Calculated properties

We ran r2SCAN on a Ga atom (bonded to 6 O; to 5 O without the defect; 3.85 Å from the defect) at interstitial H (charge -1; as H on metal; nearest metals Ga at 1.6 Å, Zn at 2.1 Å, In at 2.8 Å, Zn at 3.0 Å and Zn at 3.2 Å) in amorphous InGaZnO_x (In/Ga/Zn molar ratio 1/2/1) (remark: such values missed their lab check; a learned potential made the glass; usually not the lowest form at this charge) and found that its ⁷¹Ga C_Q is -12.0 MHz and its quadrupolar asymmetry is 0.68.
When one impact of a neutral 25 eV Ar atom on pristine monoclinic HfO<sub>2</sub>(-111) (tilted 30° from normal incidence, impact parameter 1.97 Å relative to O 1.0 Å under the top and 0.48 Å relative to Hf 1.5 Å under the top, 0 K) is calculated with r2SCAN molecular dynamics (remark: not checked against measurements; one trajectory, not a mean), the kinetic energy retained by the reflected argon is 13.33 eV, the retained energy fraction of reflected Ar is 53.3 %, the angle of reflection θ<sub>r</sub> of Ar relative to the normal is 27 ° and the change in flight direction of the Ar projectile on reflection is 123 °.